Relaxed structures from a DFT study of V at the coincidence interface of Ru(0001) with β-Si3N4(0001)

They can include metastable forms and reference structures, such as a clean host or a free molecule. Learned potentials proposed many of the starting structures, and made any amorphous part.

A periodic cell (N96Ru149Si72V), relaxed in r2SCAN with the first 67 atoms held:
318
Lattice="13.5215 0 0 -6.7608 11.71 0 0 0 24.551" pbc="T T T"
Ru 2.24 0.791 0.638
Ru 4.955 5.45 0.638
Ru -3.128 5.488 0.618
Ru -0.438 5.472 0.638
Ru 6.314 7.772 0.618
Ru -3.189 10.163 0.618
Ru 4.944 0.763 0.735
Ru -0.457 0.888 0.662
Ru -1.814 3.144 0.735
Ru 6.22 3.066 0.662
Ru 9.002 3.11 0.68
Ru 7.588 5.405 0.707
Ru -1.715 7.775 0.707
Ru 0.995 7.759 0.662
Ru 3.627 7.806 0.735
Ru -0.434 10.147 0.68
Ru -5.877 10.243 0.707
Ru 4.95 10.166 0.68
Ru 7.614 0.785 0.839
Ru 10.392 0.82 0.839
Ru 3.578 3.05 0.823
Ru 0.849 3.183 0.823
Ru 2.329 5.48 0.823
Ru -4.508 7.808 0.788
Ru 2.273 10.108 0.839
N 11.282 1.07 21.818
N 2.063 1.39 21.819
N 6.953 1.432 21.818
N 4.525 4.998 21.819
N 0.169 5.326 21.819
N 8.827 5.316 21.804
N -2.257 8.893 21.804
N 2.044 9.211 21.818
N 6.948 9.215 21.804
Si 9.543 3.704 21.879
Si -1.563 5.524 21.944
Si 5.563 6.399 21.944
Si 5.194 9.401 21.879
Si -1.219 10.318 21.879
Si -4.003 11.5 21.944
N 4.497 0.027 22.009
Si 5.221 1.648 21.953
Si -1.186 2.462 21.953
N -2.228 3.9 22.009
Si 2.723 7.603 21.953
N 4.488 7.787 22.009
N 9.013 0.001 23.216
Si 10.805 0.17 23.215
Si 7.971 1.469 23.215
N 8.974 2.833 23.203
N 2.252 3.904 23.213
Si 8.375 6.158 23.232
N -4.508 7.808 23.184
Si -2.761 8.08 23.232
Si 7.904 9.185 23.232
Si 1.502 10.075 23.215
N -0.181 10.261 23.203
N 4.724 10.329 23.203
Si 1.597 2.174 23.281
Si 4.079 4.202 23.281
Si 1.082 5.337 23.281
N -0.166 2.264 23.372
N 4.882 2.631 23.372
N -2.109 6.414 23.38
N 6.606 6.427 23.38
N 2.041 6.818 23.372
N -4.501 10.583 23.38
Ru 10.341 3.922 2.738
Ru 4.986 8.603 2.737
Ru -1.804 10.901 2.737
Ru 0.916 1.542 2.781
Ru 3.596 1.508 2.808
Ru 6.29 1.57 2.788
Ru 11.735 1.579 2.788
Ru -0.493 3.941 2.809
Ru 2.254 3.905 2.825
Ru 4.969 3.927 2.782
Ru 7.651 3.891 2.763
Ru -1.826 6.236 2.844
Ru 0.878 6.246 2.781
Ru 9.012 6.202 2.757
Ru 3.658 6.266 2.81
Ru 6.313 6.271 2.843
Ru -3.115 8.609 2.758
Ru -0.431 8.588 2.764
Ru 2.259 8.567 2.786
Ru 7.625 8.614 2.757
Ru -4.486 10.917 2.843
Ru 6.301 10.948 2.764
Ru 8.994 1.583 2.864
Ru 0.895 10.903 2.863
Ru 3.634 10.941 2.863
Ru 2.249 0.779 4.911
Ru 4.962 0.771 4.934
Ru 7.646 0.78 4.934
Ru 10.371 0.796 4.932
Ru 13.065 0.782 4.925
Ru 0.888 3.118 4.927
Ru 3.615 3.117 4.929
Ru 6.312 3.119 4.926
Ru 9.016 3.145 4.923
Ru 11.706 3.122 4.935
Ru -0.452 5.47 4.911
Ru 2.253 5.478 4.929
Ru 4.962 5.463 4.913
Ru 7.665 5.457 4.906
Ru 10.356 5.454 4.923
Ru -4.508 7.807 4.905
Ru -1.8 7.816 4.904
Ru 0.902 7.81 4.924
Ru 3.61 7.819 4.934
Ru 6.304 7.82 4.922
Ru -3.144 10.146 4.922
Ru -0.471 10.142 4.924
Ru 2.261 10.136 4.933
Ru 4.973 10.135 4.924
Ru 7.65 10.15 4.905
Ru 9.02 6.265 7.047
Ru -3.17 8.585 7.046
Ru 7.676 8.578 7.047
Ru 0.907 1.561 7.085
Ru 3.607 1.577 7.09
Ru 6.314 1.585 7.092
Ru 9.022 1.565 7.09
Ru 11.741 1.552 7.093
Ru -0.438 3.9 7.09
Ru 2.255 3.906 7.061
Ru 4.958 3.91 7.083
Ru 7.673 3.902 7.069
Ru 10.377 3.889 7.073
Ru 0.9 6.245 7.084
Ru 3.597 6.24 7.089
Ru 6.315 6.241 7.086
Ru -1.795 6.253 7.085
Ru -0.45 8.599 7.068
Ru 2.235 8.58 7.091
Ru 4.943 8.59 7.074
Ru -4.512 10.934 7.086
Ru -1.793 10.947 7.073
Ru 0.899 10.935 7.087
Ru 3.607 10.928 7.089
Ru 6.304 10.928 7.067
Ru 10.351 5.473 9.148
Ru 6.324 7.817 9.149
Ru -3.152 10.132 9.149
Ru -0.428 0.746 9.247
Ru 2.252 0.811 9.179
Ru 7.663 0.796 9.216
Ru 10.378 0.775 9.217
Ru 4.962 0.854 9.215
Ru -1.742 3.086 9.215
Ru 9.02 3.111 9.211
Ru 6.331 3.16 9.245
Ru -0.425 5.454 9.18
Ru 4.936 5.451 9.178
Ru 7.728 5.459 9.154
Ru -4.507 7.809 9.231
Ru 0.861 7.809 9.245
Ru 3.541 7.776 9.214
Ru -1.828 7.867 9.152
Ru 2.242 10.144 9.216
Ru 7.623 10.097 9.153
Ru -0.443 10.16 9.208
Ru 4.946 10.153 9.21
Ru 0.914 3.094 9.265
Ru 3.626 3.149 9.266
Ru 2.221 5.47 9.265
Ru -1.844 6.283 11.115
Ru 6.367 6.267 11.115
Ru -4.516 10.876 11.114
V 2.256 3.905 11.205
Ru 10.492 3.92 11.218
Ru 4.909 8.476 11.219
Ru -1.871 11.029 11.218
Ru 11.731 1.424 11.287
Ru 9.039 1.508 11.267
Ru 6.427 1.644 11.287
Ru 7.7 4.003 11.327
Ru 9.041 6.197 11.31
Ru -3.119 8.636 11.313
Ru -0.551 8.579 11.319
Ru 2.13 8.65 11.287
Ru 7.605 8.594 11.312
Ru 6.378 10.849 11.322
Ru 3.549 10.941 11.265
Ru 0.936 10.976 11.263
Ru 0.967 1.506 11.355
Ru 3.552 1.674 11.393
Ru -0.319 3.907 11.395
Ru 4.98 3.989 11.354
Ru 3.536 6.143 11.391
Ru 0.822 6.226 11.354
N 2.106 1.403 13.221
N 4.496 5.028 13.221
N 0.16 5.285 13.221
N 8.669 5.285 13.224
N -2.156 8.773 13.228
N 7.002 9.368 13.226
N 11.314 1.213 13.321
N 6.816 1.389 13.321
Si 5.106 1.557 13.331
Si -1.205 2.609 13.329
Si 9.383 3.723 13.311
Si -1.575 5.587 13.282
Si 5.624 6.379 13.281
Si 2.86 7.549 13.331
N 2.155 9.116 13.322
Si 5.293 9.531 13.311
Si -1.157 10.169 13.313
Si -4.05 11.459 13.282
N 11.146 3.977 13.357
N 4.631 7.877 13.357
N -2.256 11.571 13.357
N 9.014 0.002 14.548
N 2.254 3.905 14.52
Si 10.766 0.257 14.625
Si 7.917 1.391 14.626
Si 1.569 2.298 14.621
Si 3.988 4.116 14.621
Si 1.204 5.301 14.621
Si 8.277 6.205 14.638
N -4.509 7.807 14.577
Si -2.754 7.972 14.639
Si 7.994 9.246 14.638
Si 1.599 10.067 14.626
N -0.176 2.518 14.728
N 4.67 2.495 14.729
N 8.936 2.83 14.708
N -2.04 6.393 14.743
N 6.553 6.378 14.743
N 2.266 6.703 14.729
N -0.158 10.229 14.707
N 4.743 10.365 14.707
N -4.516 10.654 14.743
N 4.517 0.003 16.112
N 11.268 1.057 16.114
N 2.023 1.433 16.098
N 6.973 1.425 16.114
Si 5.222 1.624 16.144
Si -1.206 2.474 16.144
Si 9.498 3.712 16.118
N 11.264 3.895 16.112
N 4.509 4.941 16.098
N 0.227 5.34 16.098
N 8.782 5.33 16.09
Si -1.534 5.509 16.144
Si 5.536 6.382 16.143
Si 2.743 7.616 16.144
N 4.5 7.817 16.111
N -2.246 8.846 16.091
N 2.04 9.232 16.114
N 6.984 9.248 16.09
Si 5.225 9.437 16.117
Si -1.203 10.275 16.118
Si -4.004 11.533 16.144
N 9.014 0.001 17.53
Si 10.771 0.195 17.538
Si 7.967 1.426 17.538
Si 1.538 2.289 17.539
N 2.253 3.905 17.522
Si 4.01 4.094 17.539
Si 1.211 5.332 17.539
Si 8.296 6.192 17.528
N -4.508 7.808 17.518
Si -2.75 7.994 17.528
Si 7.973 9.237 17.528
Si 1.542 10.093 17.538
N -0.221 2.46 17.582
N 4.741 2.485 17.582
N 8.996 2.868 17.554
N -2.015 6.382 17.577
N 6.532 6.362 17.577
N 2.238 6.769 17.582
N -0.22 10.262 17.554
N 4.744 10.294 17.554
N -4.519 10.68 17.577
N 4.504 0.003 19.029
N 11.286 1.036 18.981
N 2.016 1.423 18.983
N 6.981 1.452 18.981
Si 5.22 1.621 19.027
Si -1.209 2.477 19.027
Si 9.512 3.716 18.989
N -2.252 3.905 19.029
N 4.519 4.941 18.983
N 0.222 5.35 18.983
N 8.775 5.326 18.967
Si -1.538 5.521 19.022
Si 5.548 6.38 19.022
Si 2.747 7.616 19.027
N 4.506 7.805 19.029
N -2.24 8.842 18.967
N 2.013 9.226 18.981
N 6.983 9.255 18.967
Si 5.22 9.422 18.989
Si -1.214 10.286 18.989
Si -4.012 11.524 19.022
N 9.013 0.001 20.439
Si 10.776 0.181 20.408
Si 7.976 1.438 20.408
Si 1.538 2.287 20.418
N 9.018 2.867 20.42
N 2.252 3.905 20.442
Si 4.011 4.095 20.418
Si 1.208 5.332 20.418
Si 8.296 6.195 20.397
N -4.508 7.808 20.417
Si -2.753 7.993 20.397
Si 7.975 9.235 20.397
Si 1.528 10.094 20.408
N -0.232 10.281 20.42
N 4.733 10.274 20.419
N -0.217 2.463 20.471
N 4.736 2.487 20.471
N -2.03 6.383 20.466
N 6.54 6.374 20.466
N 2.239 6.764 20.471
N -4.513 10.667 20.466

A periodic cell (N96Ru149Si72V), relaxed in r2SCAN with the first 67 atoms held:
318
Lattice="13.5215 0 0 -6.7608 11.71 0 0 0 24.551" pbc="T T T"
Ru 2.24 0.791 0.638
Ru 4.955 5.45 0.638
Ru -3.128 5.488 0.618
Ru -0.438 5.472 0.638
Ru 6.314 7.772 0.618
Ru -3.189 10.163 0.618
Ru 4.944 0.763 0.735
Ru -0.457 0.888 0.662
Ru -1.814 3.144 0.735
Ru 6.22 3.066 0.662
Ru 9.002 3.11 0.68
Ru 7.588 5.405 0.707
Ru -1.715 7.775 0.707
Ru 0.995 7.759 0.662
Ru 3.627 7.806 0.735
Ru -0.434 10.147 0.68
Ru -5.877 10.243 0.707
Ru 4.95 10.166 0.68
Ru 7.614 0.785 0.839
Ru 10.392 0.82 0.839
Ru 3.578 3.05 0.823
Ru 0.849 3.183 0.823
Ru 2.329 5.48 0.823
Ru -4.508 7.808 0.788
Ru 2.273 10.108 0.839
N 11.282 1.07 21.818
N 2.063 1.39 21.819
N 6.953 1.432 21.818
N 4.525 4.998 21.819
N 0.169 5.326 21.819
N 8.827 5.316 21.804
N -2.257 8.893 21.804
N 2.044 9.211 21.818
N 6.948 9.215 21.804
Si 9.543 3.704 21.879
Si -1.563 5.524 21.944
Si 5.563 6.399 21.944
Si 5.194 9.401 21.879
Si -1.219 10.318 21.879
Si -4.003 11.5 21.944
N 4.497 0.027 22.009
Si 5.221 1.648 21.953
Si -1.186 2.462 21.953
N -2.228 3.9 22.009
Si 2.723 7.603 21.953
N 4.488 7.787 22.009
N 9.013 0.001 23.216
Si 10.805 0.17 23.215
Si 7.971 1.469 23.215
N 8.974 2.833 23.203
N 2.252 3.904 23.213
Si 8.375 6.158 23.232
N -4.508 7.808 23.184
Si -2.761 8.08 23.232
Si 7.904 9.185 23.232
Si 1.502 10.075 23.215
N -0.181 10.261 23.203
N 4.724 10.329 23.203
Si 1.597 2.174 23.281
Si 4.079 4.202 23.281
Si 1.082 5.337 23.281
N -0.166 2.264 23.372
N 4.882 2.631 23.372
N -2.109 6.414 23.38
N 6.606 6.427 23.38
N 2.041 6.818 23.372
N -4.501 10.583 23.38
Ru 10.341 3.923 2.737
Ru 4.984 8.603 2.738
Ru -1.804 10.902 2.737
Ru 0.915 1.543 2.78
Ru 3.596 1.51 2.808
Ru 6.289 1.571 2.788
Ru 11.736 1.581 2.789
Ru -0.494 3.941 2.808
Ru 2.254 3.906 2.82
Ru 4.967 3.928 2.78
Ru 7.65 3.892 2.763
Ru -1.827 6.238 2.845
Ru 0.878 6.247 2.78
Ru 9.012 6.204 2.757
Ru 3.657 6.266 2.808
Ru 6.312 6.272 2.843
Ru -3.116 8.61 2.758
Ru -0.432 8.589 2.764
Ru 2.257 8.568 2.788
Ru 7.625 8.615 2.757
Ru -4.488 10.919 2.844
Ru 6.302 10.949 2.764
Ru 8.993 1.585 2.864
Ru 0.893 10.905 2.863
Ru 3.633 10.942 2.864
Ru 2.249 0.78 4.911
Ru 4.958 0.775 4.936
Ru 7.644 0.782 4.934
Ru 10.369 0.797 4.93
Ru 13.065 0.786 4.926
Ru 0.886 3.12 4.925
Ru 3.615 3.118 4.928
Ru 6.307 3.124 4.928
Ru 9.013 3.15 4.921
Ru 11.706 3.127 4.935
Ru -0.454 5.473 4.909
Ru 2.25 5.483 4.927
Ru 4.96 5.467 4.912
Ru 7.663 5.461 4.904
Ru 10.354 5.457 4.923
Ru -4.511 7.811 4.905
Ru -1.801 7.819 4.904
Ru 0.899 7.808 4.927
Ru 3.608 7.82 4.933
Ru 6.303 7.821 4.92
Ru -3.145 10.149 4.922
Ru -0.474 10.143 4.923
Ru 2.261 10.14 4.932
Ru 4.971 10.138 4.923
Ru 7.651 10.151 4.906
Ru 2.253 3.911 7.046
Ru 9.017 6.268 7.047
Ru -3.172 8.59 7.048
Ru 7.671 8.581 7.047
Ru 0.897 1.572 7.095
Ru 3.609 1.588 7.097
Ru 6.313 1.587 7.096
Ru 9.009 1.569 7.079
Ru 11.742 1.553 7.088
Ru -0.436 3.898 7.094
Ru 4.952 3.906 7.091
Ru 7.667 3.909 7.068
Ru 10.371 3.893 7.072
Ru 3.585 6.248 7.097
Ru 6.317 6.248 7.083
Ru -1.8 6.259 7.081
Ru 0.906 6.251 7.093
Ru -0.451 8.602 7.071
Ru 2.241 8.583 7.086
Ru 4.934 8.592 7.072
Ru -4.514 10.933 7.083
Ru -1.796 10.949 7.074
Ru 0.892 10.949 7.075
Ru 3.604 10.931 7.096
Ru 6.303 10.938 7.059
Ru 10.35 5.473 9.149
Ru 2.247 0.811 9.162
Ru 7.663 0.801 9.221
Ru 10.368 0.771 9.201
Ru 4.959 0.859 9.216
Ru -1.749 3.09 9.207
Ru 9.016 3.12 9.207
Ru 6.323 3.168 9.247
Ru -0.431 5.463 9.165
Ru 4.938 5.458 9.164
Ru 7.724 5.463 9.154
Ru 3.537 7.788 9.223
Ru 6.314 7.825 9.152
Ru 9.009 7.813 9.234
Ru -1.828 7.871 9.154
Ru -3.154 10.139 9.15
Ru 7.617 10.105 9.155
Ru -0.446 10.162 9.21
Ru 2.242 10.164 9.211
Ru 4.938 10.163 9.224
Ru -0.433 0.75 9.255
Ru 0.9 3.095 9.264
Ru 3.633 3.145 9.267
Ru 2.222 5.487 9.265
Ru 0.862 7.813 9.252
Ru -1.844 6.281 11.113
Ru 6.364 6.271 11.114
Ru -4.516 10.886 11.111
Ru 10.498 3.91 11.217
Ru 4.881 8.484 11.236
V 3.57 10.925 11.191
Ru -1.877 11.042 11.221
Ru 11.704 1.403 11.275
Ru 9.039 1.525 11.261
Ru 6.427 1.649 11.29
Ru 2.251 3.907 11.262
Ru 7.689 4.006 11.326
Ru 9.041 6.196 11.31
Ru -3.121 8.642 11.311
Ru -0.549 8.574 11.326
Ru 7.602 8.598 11.308
Ru 2.144 8.686 11.288
Ru 6.383 10.871 11.335
Ru 0.925 10.998 11.265
Ru 0.966 1.509 11.363
Ru 3.562 1.667 11.39
Ru -0.347 3.912 11.375
Ru 4.967 3.998 11.354
Ru 0.82 6.217 11.357
Ru 3.544 6.175 11.374
N 2.106 1.384 13.224
N 4.512 5.021 13.225
N 0.155 5.295 13.224
N 8.674 5.28 13.226
N -2.151 8.762 13.226
N 7.023 9.363 13.233
N 11.301 1.189 13.314
N 6.818 1.379 13.32
Si 5.106 1.542 13.332
Si -1.212 2.586 13.318
Si 9.382 3.715 13.308
Si -1.581 5.578 13.283
Si 5.634 6.372 13.285
Si 2.87 7.554 13.33
N 2.17 9.122 13.326
Si 5.321 9.515 13.324
Si -1.15 10.157 13.31
Si -4.044 11.443 13.285
N 11.147 3.962 13.355
N 4.641 7.87 13.369
N -2.25 11.557 13.362
N 2.254 3.9 14.52
N 2.254 11.705 14.547
Si 10.767 0.248 14.631
Si 7.919 1.387 14.626
Si 1.569 2.29 14.618
Si 3.991 4.109 14.62
Si 1.205 5.3 14.619
Si 8.284 6.198 14.64
N -4.502 7.799 14.582
Si -2.749 7.964 14.64
Si 8.005 9.237 14.647
Si 1.601 10.061 14.63
N -0.178 2.505 14.718
N 4.67 2.487 14.726
N 8.936 2.825 14.708
N -2.043 6.382 14.744
N 6.561 6.373 14.748
N 2.27 6.7 14.724
N -0.155 10.22 14.709
N 4.748 10.357 14.708
N -4.506 10.643 14.75
N 11.269 1.052 16.114
N 2.024 1.428 16.098
N 6.974 1.421 16.114
Si 5.224 1.62 16.144
Si -1.204 2.469 16.14
Si 9.5 3.707 16.118
N 11.266 3.889 16.11
N 4.511 4.936 16.098
N 0.23 5.336 16.098
N 8.785 5.324 16.093
Si -1.532 5.503 16.144
Si 5.54 6.376 16.145
Si 2.747 7.611 16.144
N 4.503 7.81 16.115
N -2.242 8.84 16.091
N 2.043 9.226 16.117
N 6.987 9.242 16.094
Si 5.228 9.43 16.121
Si -1.2 10.27 16.118
Si -4 11.529 16.146
N -2.24 11.708 16.113
Si 10.772 0.191 17.54
Si 7.969 1.423 17.539
Si 1.54 2.285 17.538
N 2.254 3.901 17.522
Si 4.011 4.09 17.539
Si 1.212 5.328 17.539
Si 8.298 6.188 17.529
N -4.505 7.804 17.52
Si -2.747 7.99 17.528
Si 7.976 9.234 17.532
Si 1.543 10.088 17.54
N 2.255 11.707 17.529
N -0.219 2.456 17.579
N 4.742 2.481 17.582
N 8.998 2.863 17.555
N -2.014 6.378 17.577
N 6.535 6.358 17.579
N 2.24 6.765 17.582
N -0.219 10.259 17.555
N 4.746 10.29 17.555
N -4.517 10.676 17.58
N 4.505 0.001 19.03
N 11.287 1.034 18.981
N 2.017 1.421 18.983
N 6.982 1.449 18.981
Si 5.221 1.619 19.027
Si -1.207 2.474 19.025
Si 9.514 3.713 18.99
N -2.25 3.903 19.029
N 4.52 4.938 18.983
N 0.223 5.347 18.983
N 8.777 5.324 18.968
Si -1.537 5.518 19.023
Si 5.549 6.377 19.023
Si 2.748 7.613 19.027
N 4.507 7.802 19.03
N -2.238 8.84 18.967
N 2.014 9.223 18.982
N 6.984 9.252 18.969
Si 5.221 9.419 18.991
Si -1.212 10.284 18.989
Si -4.011 11.522 19.024
N 9.014 0 20.439
Si 10.777 0.181 20.408
Si 7.976 1.436 20.408
Si 1.539 2.286 20.418
N 9.018 2.866 20.42
N 2.253 3.904 20.442
Si 4.011 4.094 20.418
Si 1.209 5.331 20.419
Si 8.297 6.194 20.397
N -4.507 7.807 20.418
Si -2.752 7.992 20.397
Si 7.976 9.234 20.398
Si 1.528 10.093 20.408
N -0.231 10.28 20.42
N 4.733 10.274 20.419
N -0.217 2.462 20.47
N 4.736 2.486 20.47
N -2.029 6.381 20.466
N 6.54 6.373 20.467
N 2.24 6.762 20.471
N -4.512 10.666 20.467

A slab (N96Ru149Si72V), relaxed in r2SCAN with the first 67 atoms held:
318
Lattice="13.5215 0 0 -6.7608 11.71 0 0 0 35.77" pbc="T T F"
N 11.282 1.07 15.294
N 2.063 1.39 15.295
N 6.953 1.432 15.294
N 4.525 4.998 15.295
N 0.169 5.326 15.295
N 8.827 5.316 15.28
N -2.257 8.893 15.28
N 2.044 9.211 15.294
N 6.948 9.215 15.28
Si 5.221 1.648 15.429
Si -1.186 2.462 15.429
Si 9.543 3.704 15.356
Si -1.563 5.524 15.421
Si 5.563 6.399 15.421
Si 2.723 7.604 15.429
Si 5.194 9.401 15.356
Si -1.219 10.318 15.356
Si -4.003 11.5 15.421
N 4.496 0.027 15.486
N -2.228 3.9 15.486
N 4.488 7.787 15.486
N 9.013 0.001 16.692
Si 10.805 0.17 16.692
Si 7.971 1.469 16.692
N 8.974 2.833 16.679
N 2.252 3.904 16.69
Si 8.375 6.158 16.708
N -4.508 7.808 16.66
Si -2.761 8.08 16.708
Si 7.904 9.185 16.708
Si 1.502 10.075 16.692
N -0.181 10.261 16.679
N 4.724 10.329 16.679
Si 1.597 2.174 16.758
N -0.166 2.264 16.848
N 4.882 2.631 16.848
Si 4.079 4.202 16.758
Si 1.082 5.337 16.758
N 2.041 6.818 16.848
N -2.109 6.414 16.856
N 6.606 6.427 16.856
N -4.501 10.583 16.856
Ru -3.128 5.488 18.645
Ru 6.313 7.772 18.645
Ru -3.189 10.163 18.645
Ru 2.24 0.791 18.666
Ru -0.457 0.888 18.69
Ru 6.22 3.066 18.69
Ru 9.002 3.11 18.708
Ru 4.955 5.45 18.666
Ru 7.588 5.405 18.734
Ru -0.438 5.472 18.666
Ru -1.716 7.775 18.734
Ru 0.995 7.76 18.69
Ru -0.434 10.147 18.708
Ru -5.877 10.243 18.734
Ru 4.95 10.166 18.708
Ru 4.944 0.763 18.763
Ru 3.578 3.05 18.85
Ru -1.814 3.144 18.763
Ru 0.849 3.183 18.85
Ru 2.329 5.48 18.85
Ru -4.508 7.808 18.815
Ru 3.627 7.806 18.763
Ru 7.614 0.785 18.866
Ru 10.392 0.82 18.866
Ru 2.272 10.108 18.866
N 4.504 0.002 6.5
N -2.253 3.906 6.5
N 4.506 7.806 6.5
N 11.256 1.064 6.7
N 2.05 1.435 6.706
N 6.972 1.413 6.7
N 4.492 4.963 6.706
N 0.216 5.315 6.706
N 8.81 5.338 6.694
N -2.267 8.867 6.694
N 2.052 9.238 6.7
N 6.976 9.219 6.694
Si 2.809 0.046 6.945
Si 5.39 1.45 6.945
Si 12.079 2.416 6.946
Si 9.57 3.949 6.934
Si -1.367 5.352 6.945
Si 5.316 6.316 6.945
Si 2.81 7.849 6.946
Si 5.393 9.256 6.934
Si -1.444 10.22 6.934
Si 10.762 0.187 8.049
Si 7.978 1.423 8.049
Si 8.299 6.202 8.046
Si -2.76 7.992 8.046
Si 7.98 9.23 8.046
Si 1.539 10.104 8.049
N 9.013 0.001 8.077
Si 1.538 2.298 8.058
N 9.059 2.851 8.14
N 2.253 3.905 8.085
Si 4.001 4.089 8.058
Si 1.219 5.326 8.058
N -4.508 7.808 8.071
N 4.698 10.247 8.14
N -0.238 10.326 8.14
N 4.696 2.44 8.155
N -0.238 2.521 8.155
N -2.063 6.343 8.151
N 6.522 6.423 8.151
N 2.299 6.754 8.155
N -4.462 10.658 8.151
N 4.506 0.001 9.553
N 11.294 1.003 9.569
N 1.979 1.429 9.576
N 7.005 1.476 9.569
Si 5.248 1.623 9.623
Si -1.221 2.451 9.623
Si 9.491 3.737 9.607
N -2.255 3.905 9.553
N 4.533 4.906 9.576
N 8.739 5.333 9.563
N 0.246 5.379 9.576
Si -1.512 5.526 9.621
Si 5.539 6.354 9.621
Si 2.731 7.639 9.623
N 4.507 7.807 9.553
N -2.227 8.808 9.563
N 1.98 9.235 9.569
N 7.007 9.283 9.563
Si 5.249 9.43 9.606
Si -1.222 10.257 9.607
Si -4.03 11.544 9.621
N 9.013 0.001 11.018
Si 10.769 0.186 11.005
Si 7.976 1.429 11.005
Si 1.534 2.293 11.014
N -0.229 2.469 11.05
N 4.736 2.473 11.05
N 9.012 2.868 11.027
N 2.253 3.904 11.024
Si 4.007 4.088 11.014
Si 1.216 5.333 11.014
Si 8.294 6.198 10.999
N -2.023 6.377 11.047
N 6.531 6.372 11.047
N 2.25 6.771 11.05
N -4.508 7.808 11.004
Si -2.754 7.99 10.999
Si 7.979 9.236 10.999
Si 1.534 10.099 11.005
N -0.229 10.277 11.027
N 4.736 10.28 11.027
N -4.511 10.675 11.047
N 11.289 1.031 12.45
N 6.984 1.457 12.45
N 8.771 5.327 12.44
N -2.239 8.839 12.44
N 2.007 9.226 12.45
N 6.986 9.258 12.44
N 4.503 0.003 12.497
N 2.009 1.422 12.459
Si 5.223 1.619 12.501
Si -1.212 2.475 12.501
Si 9.513 3.72 12.467
N -2.251 3.907 12.496
N 4.524 4.935 12.458
N 0.224 5.357 12.459
Si -1.535 5.52 12.497
Si 5.545 6.377 12.497
Si 2.747 7.62 12.501
N 4.506 7.804 12.497
Si 5.224 9.419 12.467
Si -1.218 10.284 12.467
Si -4.014 11.527 12.497
N 9.013 0.001 13.916
Si 10.776 0.182 13.882
Si 7.976 1.437 13.882
Si 1.538 2.287 13.895
N -0.219 2.465 13.943
N 4.735 2.485 13.943
N 9.019 2.868 13.894
N 2.252 3.905 13.923
Si 4.011 4.094 13.895
Si 1.209 5.333 13.895
Si 8.296 6.196 13.873
N -2.031 6.381 13.94
N 6.539 6.376 13.94
N 2.241 6.765 13.943
N -4.508 7.808 13.895
Si -2.754 7.993 13.873
Si 7.976 9.235 13.873
Si 1.528 10.094 13.882
N -0.233 10.283 13.894
N 4.732 10.273 13.894
N -4.511 10.667 13.94
Ru 0.912 1.538 20.811
Ru 3.591 1.502 20.828
Ru 6.285 1.566 20.814
Ru 11.735 1.574 20.82
Ru -0.495 3.94 20.835
Ru 4.968 3.925 20.808
Ru 7.648 3.888 20.795
Ru 10.339 3.92 20.767
Ru 0.873 6.242 20.806
Ru 9.008 6.202 20.79
Ru 3.661 6.261 20.827
Ru -3.118 8.603 20.791
Ru -0.434 8.584 20.794
Ru 2.259 8.562 20.817
Ru 4.985 8.599 20.767
Ru 7.627 8.609 20.79
Ru -1.807 10.896 20.767
Ru 6.303 10.947 20.795
Ru 8.989 1.581 20.887
Ru 2.252 3.902 20.853
Ru -1.829 6.235 20.871
Ru 6.312 6.271 20.871
Ru -4.492 10.912 20.875
Ru 0.893 10.898 20.887
Ru 3.634 10.937 20.893
Ru 2.247 0.773 22.941
Ru 0.881 3.119 22.945
Ru 3.618 3.111 22.947
Ru -0.457 5.473 22.944
Ru 2.257 5.484 22.947
Ru 4.963 5.466 22.943
Ru 7.665 5.462 22.938
Ru 10.347 5.461 22.945
Ru -1.802 7.812 22.94
Ru 6.311 7.824 22.946
Ru -3.144 10.14 22.946
Ru 4.976 10.141 22.95
Ru 7.656 10.151 22.936
Ru 4.963 0.765 22.965
Ru 7.644 0.778 22.958
Ru 10.369 0.796 22.954
Ru 13.066 0.782 22.975
Ru 6.306 3.118 22.952
Ru 9.012 3.145 22.952
Ru 11.701 3.13 22.959
Ru 0.906 7.809 22.953
Ru 3.616 7.818 22.964
Ru 9.013 7.806 22.959
Ru -0.471 10.139 22.954
Ru 2.264 10.14 22.957
Ru 0.897 1.556 25.108
Ru 3.6 1.559 25.11
Ru 6.306 1.563 25.113
Ru 9.013 1.56 25.115
Ru 11.728 1.556 25.113
Ru -0.451 3.897 25.106
Ru 2.252 3.9 25.088
Ru 4.952 3.902 25.11
Ru 7.661 3.902 25.106
Ru 10.362 3.904 25.112
Ru -1.809 6.243 25.114
Ru 0.901 6.24 25.11
Ru 3.606 6.239 25.108
Ru 6.31 6.248 25.113
Ru 9.01 6.242 25.102
Ru -3.156 8.583 25.1
Ru -0.453 8.583 25.105
Ru 2.251 8.578 25.113
Ru 4.961 8.589 25.114
Ru 7.661 8.588 25.103
Ru -4.513 10.927 25.113
Ru -1.805 10.923 25.112
Ru 0.9 10.926 25.114
Ru 3.61 10.931 25.112
Ru 6.311 10.933 25.109
Ru 2.246 0.771 27.235
Ru 7.657 0.779 27.241
Ru 10.37 0.769 27.239
Ru -1.795 3.12 27.25
Ru 0.889 3.119 27.24
Ru 3.604 3.119 27.241
Ru 6.307 3.123 27.247
Ru 9.01 3.122 27.241
Ru -0.453 5.458 27.231
Ru 2.255 5.465 27.242
Ru 4.958 5.461 27.235
Ru 7.66 5.462 27.238
Ru 10.36 5.467 27.243
Ru -1.806 7.805 27.235
Ru 0.897 7.802 27.244
Ru 6.311 7.804 27.242
Ru -3.16 10.143 27.237
Ru -0.452 10.142 27.236
Ru 2.254 10.146 27.237
Ru -5.856 10.153 27.238
Ru 4.954 10.157 27.239
V -0.451 0.781 27.305
Ru 4.959 0.778 27.251
Ru 3.604 7.799 27.252
Ru 9.014 7.8 27.255
Ru 0.882 1.549 29.269
Ru 3.612 1.55 29.281
Ru 11.734 1.547 29.269
Ru 6.309 1.56 29.288
Ru 9.004 1.551 29.281
Ru -0.454 3.905 29.281
Ru 2.251 3.909 29.274
Ru 4.951 3.897 29.288
Ru 7.663 3.9 29.288
Ru 10.364 3.912 29.281
Ru -1.803 6.245 29.29
Ru 0.902 6.244 29.285
Ru 3.605 6.242 29.288
Ru 6.307 6.242 29.293
Ru 9.01 6.241 29.289
Ru -3.153 8.583 29.288
Ru -0.454 8.584 29.283
Ru 2.247 8.581 29.285
Ru 4.951 8.581 29.281
Ru 7.668 8.581 29.282
Ru -4.505 10.924 29.287
Ru -1.803 10.921 29.284
Ru 0.898 10.924 29.285
Ru 3.598 10.924 29.283
Ru 6.309 10.941 29.27
